First-principles data

Pb$_{2}$HgI$_{2}$Cl$_{2}$ (Cm) was studied in PBEsol (remark: doubtful: the cell and its end members may not have kept one structure), where its E$_{mix}$ (ref. HgPb$_{2}$Cl$_{4}$ and HgPb$_{2}$I$_{4}$, both C2/m) equals 0.938 meV atom⁻¹.
SnScMg$_{2}$ (P4/mmm) was studied in WC, where its volume equals 21.6 Å³ per atom.
InK$_{2}$RbCl$_{4}$ (P2/m) (-1.5% equibiaxial strain in (001)) was studied in r2SCAN, where its a-axis lattice constant equals 7.684 Å, its b lattice parameter equals 4.447 Å, its c equals 7.993 Å, its volumetric mass density equals 2.697 g/cm3, its mean nearest-neighbour (NN) spacing equals 3.154 Å and its shortest In nearest-neighbour distance equals 3.215 Å.
Within r2SCAN, ZnBa$_{2}$H$_{6}$ (P$\bar{3}$m1) (+1.2% equibiaxial strain in (0001)) is found to have a strain-induced change in total energy of 1.338 meV atom⁻¹ and an average in-plane stress (tensile positive) of 1.313 GPa.